With RPBE, we obtain for Rh3Sn-covered rhodium (111) strained by −1% and held at 180 °C under 100 Pa (remark: counted from water less hydrogen) an energy of adsorbed O of 1.03 eV.
Calculations on the (011) surface of La3Mg3Ni2Au (Pnma) (no spin) with r²SCAN yield a work function of 3.32 eV.
Calculations on a (10-10) slab of hexagonal tripotassium antimonide with r2SCAN+rVV10 yield a surface energy of 0.26 J/m2.
With r²SCAN, we obtain for Ta5Ga3 (P63/mcm) a density of 13.77 g/cm³, an energy above competing phases of 104 meV/atom, a cohesive energy of 6.28 eV/atom and a states at Fermi level of 0.76 per eV per atom.